Calculations on In8TeSeS6 in Cm with WC (remark: doubtful: it includes the strain energy of another functional's geometry) yield a ΔE_mix vs. Pm In4SeS3 and Pm In4TeS3 of 3.135 meV per atom.